Relaxed structures from a DFT study of S on Si's site at the perfect screw dislocation in Si (Fd-3m)

They can include metastable forms and reference structures, such as a clean host or a free molecule. Learned potentials proposed many of the starting structures, and made any amorphous part.

The defect in the dipole's cell (SSi575, charge +1, net moment 1 μB), relaxed in r2SCAN:
576
Lattice="20.3435 -18.8596 1.9249 19.8426 18.8596 -1.9245 0 0 15.3992" pbc="T T T"
Si 28.883 9.821 -0.94
Si 13.282 8.967 -0.692
Si 26.649 9.078 -0.718
Si 13.278 6.611 -0.625
Si 15.501 9.776 -0.557
Si 24.412 13.009 -0.57
Si 17.761 5.875 -0.457
Si 24.428 5.926 -0.513
Si 19.972 9.037 -0.489
Si 22.193 9.844 -0.527
Si 15.5 12.136 -0.533
Si 22.189 12.202 -0.483
Si 17.722 12.931 -0.45
Si 19.979 6.681 -0.442
Si 22.227 2.764 -0.283
Si 17.79 3.521 -0.314
Si 17.703 15.285 -0.327
Si 19.914 16.102 -0.301
Si 19.858 18.454 -0.059
Si 13.571 -0.453 0.05
Si 15.735 0.363 -0.026
Si 39.068 0.383 -0.005
Si 5.6 0.441 0.077
Si 28.772 0.539 0.314
Si 34.502 3.481 0.35
Si 24.638 -3.508 0.402
Si 13.504 -2.812 0.36
Si 5.488 2.785 0.353
Si 26.857 -2.696 0.547
Si 32.289 2.655 0.499
Si 11.319 -3.702 0.645
Si 7.719 3.509 0.606
Si 11.304 -6.021 0.721
Si 7.71 5.884 0.702
Si 29.141 -6.67 0.839
Si 29.972 6.75 0.928
Si 9.051 -6.681 1.049
Si 9.925 6.652 1.05
Si 9.924 9.016 0.97
Si 29.998 9.089 0.968
Si 31.354 -5.897 1.178
Si 27.732 6.029 1.215
Si 12.159 9.762 1.188
Si 31.344 -3.52 1.268
Si 14.408 5.845 1.347
Si 25.54 9.854 1.255
Si 25.543 12.217 1.308
Si 6.765 -2.664 1.378
Si 12.206 2.678 1.351
Si 27.629 3.714 1.361
Si 16.631 6.645 1.441
Si 23.316 6.709 1.423
Si 16.625 9.001 1.385
Si 23.314 9.066 1.384
Si 18.846 9.803 1.434
Si 14.378 12.913 1.379
Si 4.547 -3.487 1.498
Si 33.575 -2.793 1.507
Si 14.426 3.487 1.496
Si 21.099 5.903 1.493
Si 18.84 12.158 1.469
Si 21.058 12.965 1.464
Si 10.288 -0.55 1.603
Si 18.911 2.734 1.647
Si 25.486 2.794 1.593
Si 21.12 3.547 1.631
Si 21.033 15.318 1.595
Si 33.47 -0.447 1.774
Si 23.324 -0.388 1.931
Si 2.203 0.415 1.897
Si 12.406 0.354 1.884
Si 18.987 0.384 1.911
Si 25.485 0.432 1.863
Si 35.698 0.359 1.886
Si 16.781 -0.432 1.958
Si 6.681 -0.339 2.023
Si 19.144 -16.126 2.155
Si 21.36 -15.307 2.185
Si 21.272 -3.544 2.213
Si 16.831 -2.785 2.188
Si 35.645 2.703 2.223
Si 21.345 -12.953 2.326
Si 19.085 -6.703 2.338
Si 14.62 -3.589 2.291
Si 23.482 -2.729 2.262
Si 4.359 3.574 2.276
Si 16.88 -12.22 2.366
Si 23.564 -12.15 2.404
Si 16.872 -9.862 2.421
Si 23.562 -9.792 2.439
Si 19.094 -9.059 2.379
Si 14.631 -5.944 2.42
Si 21.303 -5.898 2.35
Si 14.657 -13.021 2.462
Si 25.786 -6.63 2.515
Si 10.155 -2.773 2.513
Si 12.406 -9.087 2.629
Si 25.782 -8.985 2.577
Si 12.416 -6.739 2.633
Si 28.034 -3.498 2.586
Si 31.133 3.485 2.559
Si 28.023 -5.866 2.703
Si 8.816 2.868 2.652
Si 31.144 5.852 2.716
Si 28.787 0.559 2.828
Si 8.714 0.563 2.929
Si 28.874 9.863 2.941
Si 7.932 -5.864 3.044
Si 11.058 5.85 3.043
Si 32.506 -6.746 3.1
Si 28.887 2.865 3.115
Si 7.946 -3.496 3.156
Si 30.243 -2.774 3.219
Si 11.063 3.483 3.183
Si 13.282 6.635 3.231
Si 26.64 6.737 3.195
Si 13.276 8.998 3.163
Si 26.649 9.092 3.17
Si 15.503 9.776 3.293
Si 22.19 9.837 3.323
Si 15.5 12.131 3.314
Si 24.408 12.998 3.272
Si 34.712 -3.59 3.421
Si 17.755 5.869 3.392
Si 24.423 5.938 3.354
Si 19.975 6.675 3.408
Si 19.969 9.032 3.36
Si 22.187 12.194 3.365
Si 17.719 12.935 3.399
Si 36.926 -2.788 3.534
Si 3.399 -2.72 3.478
Si 15.565 2.698 3.48
Si 17.782 3.513 3.536
Si 24.409 3.585 3.509
Si 17.702 15.29 3.519
Si 22.214 2.766 3.593
Si 19.912 16.103 3.551
Si 26.757 -0.346 3.73
Si 3.249 -0.38 3.811
Si 36.881 -0.435 3.756
Si 15.607 0.356 3.833
Si 22.284 0.415 3.845
Si 32.492 0.358 3.825
Si 39.088 0.382 3.816
Si 19.846 18.453 3.807
Si 13.382 -0.459 3.932
Si 20.096 -0.405 3.867
Si 5.413 0.435 3.894
Si 22.491 -16.095 4.085
Si 18.022 -15.345 4.115
Si 17.949 -3.571 4.129
Si 20.159 -2.757 4.109
Si 30.378 -0.553 4.129
Si 24.631 -3.491 4.247
Si 13.491 -2.803 4.21
Si 5.476 2.794 4.2
Si 34.513 3.488 4.216
Si 18.006 -12.99 4.268
Si 24.687 -12.932 4.331
Si 20.226 -12.181 4.261
Si 20.219 -9.824 4.305
Si 22.441 -9.019 4.349
Si 15.753 -6.728 4.332
Si 22.435 -6.661 4.3
Si 17.971 -5.926 4.258
Si 13.531 -12.24 4.435
Si 15.755 -9.085 4.363
Si 24.657 -5.853 4.396
Si 26.85 -2.672 4.367
Si 32.292 2.677 4.383
Si 26.909 -12.151 4.504
Si 13.536 -9.887 4.502
Si 26.908 -9.796 4.518
Si 11.259 -3.524 4.46
Si 7.66 3.685 4.49
Si 11.264 -5.898 4.56
Si 7.669 6.004 4.567
Si 29.144 -6.687 4.692
Si 30.014 6.653 4.712
Si 29.138 -9.045 4.765
Si 9.928 9.025 4.821
Si 30.017 9.017 4.782
Si 9.043 -6.643 4.924
Si 9.921 6.667 4.895
Si 31.398 -6.025 5.012
Si 31.411 -3.707 5.081
Si 27.798 5.889 5.057
Si 12.157 9.775 5.066
Si 25.524 9.879 5.113
Si 6.775 -2.699 5.202
Si 12.214 2.648 5.229
Si 27.805 3.514 5.164
Si 14.407 5.833 5.195
Si 16.625 8.999 5.236
Si 23.307 9.069 5.241
Si 25.527 12.232 5.167
Si 14.387 12.898 5.236
Si 4.553 -3.504 5.337
Si 14.432 3.47 5.35
Si 21.093 5.907 5.348
Si 16.629 6.64 5.293
Si 23.309 6.713 5.283
Si 18.847 9.803 5.283
Si 18.843 12.16 5.316
Si 21.063 12.969 5.312
Si 33.599 -2.821 5.352
Si 8.693 0.531 5.45
Si 25.575 2.787 5.408
Si 21.043 15.326 5.442
Si 18.901 2.736 5.502
Si 21.11 3.552 5.495
Si 33.675 -0.463 5.641
Si 6.575 -0.373 5.729
Si 18.967 0.384 5.74
Si 25.682 0.442 5.674
Si 35.838 0.355 5.737
Si 16.778 -0.435 5.763
Si 23.458 -0.376 5.772
Si 2.207 0.413 5.793
Si 12.302 0.323 5.878
Si 19.167 -16.127 5.997
Si 21.378 -15.314 6.032
Si 16.824 -2.786 6.029
Si 14.614 -3.595 6.136
Si 21.287 -3.532 6.067
Si 23.503 -2.718 6.12
Si 35.688 2.696 6.056
Si 4.365 3.575 6.13
Si 21.355 -12.959 6.172
Si 16.883 -12.212 6.217
Si 19.099 -9.051 6.231
Si 19.092 -6.695 6.192
Si 21.312 -5.888 6.202
Si 14.662 -13.016 6.316
Si 23.573 -12.155 6.253
Si 16.877 -9.855 6.272
Si 23.564 -9.799 6.287
Si 14.63 -5.95 6.261
Si 12.404 -9.09 6.448
Si 25.791 -9.016 6.42
Si 12.407 -6.732 6.435
Si 25.784 -6.654 6.358
Si 28.006 -3.505 6.407
Si 8.822 2.755 6.358
Si 31.12 3.48 6.432
Si 28.009 -5.871 6.545
Si 10.164 -2.883 6.507
Si 30.357 -0.585 6.645
Si 31.139 5.846 6.573
Si 10.268 -0.577 6.782
Si 28.896 9.797 6.771
Si 7.914 -5.856 6.916
Si 30.257 -2.891 6.921
Si 11.04 5.846 6.886
Si 32.503 -6.73 6.998
Si 7.916 -3.492 7.044
Si 11.029 3.478 7.005
Si 26.658 6.721 6.987
Si 13.282 8.966 7.009
Si 26.657 9.071 6.986
Si 28.923 2.76 7.105
Si 13.277 6.61 7.075
Si 15.502 9.769 7.146
Si 24.408 13.012 7.135
Si 17.759 5.876 7.246
Si 24.442 5.925 7.192
Si 19.969 9.04 7.213
Si 22.189 9.847 7.177
Si 15.505 12.127 7.171
Si 22.186 12.204 7.22
Si 34.726 -3.613 7.264
Si 3.417 -2.721 7.322
Si 15.576 2.705 7.339
Si 24.475 3.571 7.34
Si 19.977 6.683 7.262
Si 17.723 12.928 7.25
Si 36.933 -2.798 7.389
Si 22.253 2.766 7.429
Si 17.784 3.522 7.392
Si 17.708 15.282 7.372
Si 19.918 16.1 7.4
Si 32.407 0.305 7.508
Si 36.904 -0.45 7.636
Si 22.29 0.413 7.649
Si 19.862 18.451 7.638
Si 3.378 -0.377 7.671
Si 20.082 -0.403 7.694
Si 26.665 -0.371 7.717
Si 15.733 0.363 7.676
Si 39.085 0.38 7.684
Si 13.569 -0.454 7.751
Si 5.601 0.441 7.776
Si 22.5 -16.093 7.942
Si 18.052 -15.338 7.957
Si 17.942 -3.565 7.975
Si 20.154 -2.754 7.954
Si 28.788 0.531 7.984
Si 34.547 3.473 8.035
Si 18.019 -12.985 8.111
Si 20.235 -12.178 8.105
Si 22.438 -6.663 8.15
Si 17.965 -5.921 8.106
Si 24.645 -3.505 8.1
Si 13.503 -2.814 8.061
Si 5.488 2.786 8.052
Si 24.691 -12.93 8.19
Si 20.224 -9.823 8.153
Si 15.752 -9.082 8.213
Si 22.445 -9.019 8.197
Si 15.746 -6.725 8.183
Si 24.661 -5.862 8.243
Si 26.867 -2.694 8.24
Si 32.342 2.622 8.167
Si 13.525 -12.23 8.281
Si 13.524 -9.866 8.349
Si 11.318 -3.704 8.346
Si 7.719 3.509 8.305
Si 26.905 -12.128 8.403
Si 26.907 -9.778 8.396
Si 11.305 -6.023 8.422
Si 7.71 5.884 8.401
Si 29.143 -6.671 8.537
Si 29.143 -9.035 8.617
Si 30.032 6.628 8.59
Si 9.924 6.653 8.75
Si 9.924 9.017 8.67
Si 30.033 9.003 8.65
Si 9.058 -6.697 8.758
Si 31.36 -5.907 8.879
Si 27.771 5.999 8.903
Si 12.159 9.761 8.89
Si 31.357 -3.531 8.963
Si 27.812 3.684 9.009
Si 14.406 5.845 9.048
Si 25.544 9.848 8.954
Si 25.544 12.213 9.008
Si 6.762 -2.66 9.082
Si 12.201 2.677 9.051
Si 16.628 6.645 9.144
Si 23.322 6.707 9.122
Si 16.623 9.002 9.09
Si 23.316 9.064 9.083
Si 18.843 9.805 9.136
Si 14.38 12.905 9.084
Si 4.544 -3.485 9.201
Si 33.603 -2.849 9.189
Si 14.421 3.486 9.197
Si 21.103 5.902 9.193
Si 18.838 12.16 9.173
Si 21.055 12.967 9.167
Si 10.286 -0.55 9.303
Si 18.915 2.734 9.346
Si 25.605 2.792 9.275
Si 21.127 3.546 9.331
Si 21.031 15.32 9.3
Si 33.537 -0.51 9.402
Si 23.341 -0.381 9.63
Si 35.746 0.332 9.561
Si 2.206 0.415 9.597
Si 12.404 0.353 9.584
Si 18.987 0.384 9.611
Si 25.51 0.432 9.56
Si 16.78 -0.433 9.658
Si 6.677 -0.336 9.726
Si 19.189 -16.127 9.839
Si 21.39 -15.303 9.881
Si 21.279 -3.54 9.912
Si 16.831 -2.786 9.888
Si 35.738 2.679 9.854
Si 21.352 -12.949 10.024
Si 19.088 -6.7 10.038
Si 21.307 -5.894 10.05
Si 14.619 -3.592 9.992
Si 23.491 -2.724 9.96
Si 4.365 3.576 9.978
Si 14.668 -13.027 10.147
Si 16.889 -12.219 10.061
Si 23.57 -12.144 10.104
Si 16.876 -9.861 10.119
Si 23.568 -9.786 10.138
Si 19.098 -9.057 10.078
Si 14.631 -5.948 10.121
Si 25.794 -6.62 10.215
Si 10.154 -2.774 10.212
Si 31.22 3.415 10.234
Si 12.413 -9.094 10.324
Si 25.789 -8.978 10.277
Si 12.415 -6.744 10.333
Si 28.05 -3.479 10.284
Si 28.035 -5.853 10.402
Si 8.813 2.869 10.353
Si 28.803 0.555 10.505
Si 31.19 5.804 10.456
Si 8.712 0.563 10.63
Si 28.889 9.829 10.611
Si 7.933 -5.867 10.742
Si 11.057 5.85 10.743
Si 32.506 -6.747 10.805
Si 7.946 -3.498 10.856
Si 30.272 -2.753 10.912
Si 28.965 2.841 10.871
Si 11.06 3.483 10.884
Si 13.281 6.635 10.932
Si 26.66 6.715 10.881
Si 13.275 8.998 10.866
Si 26.66 9.073 10.859
Si 24.436 5.93 11.045
Si 15.501 9.78 10.998
Si 22.19 9.837 11.021
Si 15.496 12.136 11.024
Si 24.408 12.999 10.969
Si 34.719 -3.598 11.127
Si 17.754 5.868 11.091
Si 19.974 6.676 11.105
Si 19.969 9.032 11.059
Si 22.187 12.194 11.064
Si 17.716 12.937 11.104
Si 36.932 -2.797 11.236
Si 3.396 -2.718 11.181
Si 15.562 2.697 11.177
Si 17.778 3.512 11.231
Si 24.457 3.576 11.178
Si 17.697 15.292 11.23
Si 22.245 2.765 11.276
Si 19.908 16.105 11.257
Si 26.774 -0.344 11.434
Si 32.588 0.242 11.441
Si 3.245 -0.378 11.515
Si 36.895 -0.445 11.457
Si 15.605 0.355 11.532
Si 22.291 0.415 11.541
Si 39.097 0.379 11.517
Si 19.838 18.454 11.518
Si 13.38 -0.46 11.632
Si 20.101 -0.405 11.564
Si 5.409 0.438 11.596
Si 22.5 -16.095 11.788
Si 18.088 -15.341 11.797
Si 17.95 -3.572 11.828
Si 20.162 -2.757 11.808
Si 30.406 -0.509 11.824
S 32.553 2.511 11.819
Si 34.643 3.454 11.817
Si 24.637 -3.488 11.946
Si 13.489 -2.805 11.909
Si 5.474 2.796 11.905
Si 18.012 -12.99 11.963
Si 24.689 -12.93 12.031
Si 20.232 -12.178 11.961
Si 20.221 -9.822 12.005
Si 22.444 -9.017 12.049
Si 15.754 -6.73 12.033
Si 22.437 -6.658 11.999
Si 17.972 -5.927 11.957
Si 13.547 -12.24 12.118
Si 15.757 -9.088 12.062
Si 24.661 -5.85 12.096
Si 26.859 -2.669 12.067
Si 26.911 -12.148 12.204
Si 13.538 -9.886 12.203
Si 26.91 -9.793 12.218
Si 11.258 -3.527 12.159
Si 7.659 3.686 12.192
Si 11.264 -5.902 12.257
Si 7.67 6.005 12.267
Si 29.145 -6.681 12.393
Si 30.008 6.656 12.417
Si 29.139 -9.041 12.465
Si 9.928 9.028 12.521
Si 30.013 9.021 12.474
Si 9.049 -6.667 12.607
Si 9.922 6.669 12.595
Si 31.396 -6.015 12.714
Si 31.403 -3.693 12.787
Si 27.796 5.884 12.763
Si 12.156 9.78 12.766
Si 25.527 9.874 12.8
Si 6.773 -2.696 12.898
Si 12.214 2.648 12.928
Si 27.806 3.512 12.886
Si 14.407 5.832 12.895
Si 16.625 8.999 12.937
Si 23.31 9.066 12.933
Si 25.53 12.227 12.859
Si 14.375 12.924 12.937
Si 4.553 -3.504 13.036
Si 33.587 -2.804 13.042
Si 14.433 3.469 13.048
Si 21.093 5.905 13.04
Si 16.629 6.64 12.992
Si 23.31 6.709 12.971
Si 18.847 9.803 12.982
Si 18.843 12.16 13.018
Si 21.063 12.969 13.012
Si 25.571 2.785 13.106
Si 21.042 15.326 13.144
Si 8.693 0.532 13.151
Si 18.904 2.735 13.189
Si 21.114 3.551 13.173
Si 6.574 -0.371 13.429
Si 33.683 -0.435 13.371
Si 35.855 0.345 13.443
Si 18.967 0.383 13.435
Si 25.687 0.441 13.377
Si 16.777 -0.436 13.46
Si 23.46 -0.377 13.47
Si 2.201 0.414 13.498
Si 12.302 0.323 13.578
Si 19.176 -16.132 13.703
Si 21.385 -15.315 13.737
Si 16.823 -2.787 13.727
Si 14.613 -3.596 13.835
Si 21.286 -3.535 13.766
Si 23.503 -2.72 13.818
Si 35.653 2.679 13.772
Si 4.359 3.574 13.836
Si 21.355 -12.959 13.874
Si 16.87 -12.244 13.918
Si 19.09 -9.065 13.931
Si 19.086 -6.704 13.891
Si 21.308 -5.894 13.901
Si 14.624 -13.043 14.011
Si 23.574 -12.155 13.954
Si 16.863 -9.875 13.973
Si 23.565 -9.798 13.988
Si 14.629 -5.951 13.96
Si 12.402 -9.09 14.147
Si 25.792 -9.015 14.121
Si 12.406 -6.732 14.134
Si 25.784 -6.652 14.059
Si 28.004 -3.497 14.112
Si 8.823 2.755 14.059
Si 28.009 -5.865 14.246
Si 10.164 -2.883 14.205
Si 30.354 -0.551 14.35
Si 31.084 5.982 14.351
Si 10.268 -0.578 14.481
Si 30.843 3.693 14.485
Si 7.916 -5.861 14.598
Si 30.248 -2.865 14.624
Si 11.042 5.846 14.585
Si 32.498 -6.723 14.7
Si 7.917 -3.496 14.733
Si 11.031 3.478 14.705
Si 26.641 6.73 14.684
Si 28.756 2.797 14.927
Si 34.702 -3.577 14.98
Si 3.417 -2.721 15.021
Si 15.58 2.705 15.036
Si 24.435 3.572 15.024
Si 36.919 -2.787 15.097
Si 32.386 0.343 15.222
Si 22.284 0.411 15.344
Si 3.376 -0.377 15.372
Si 20.078 -0.406 15.39
Si 26.657 -0.37 15.427
Si 36.882 -0.44 15.37
Si 18.029 -15.342 15.648
Si 22.491 -16.093 15.653
Si 17.94 -3.567 15.673
Si 20.152 -2.756 15.653
Si 18.009 -12.991 15.817
Si 20.229 -12.183 15.805
Si 22.433 -6.667 15.849
Si 17.963 -5.924 15.806
Si 24.689 -12.93 15.891
Si 20.219 -9.828 15.853
Si 15.747 -9.086 15.914
Si 22.441 -9.023 15.896
Si 15.744 -6.727 15.882
Si 24.656 -5.866 15.943
Si 13.507 -12.235 16
Si 13.519 -9.867 16.048
Si 26.904 -12.129 16.103
Si 26.906 -9.778 16.096
Si 29.142 -9.034 16.317
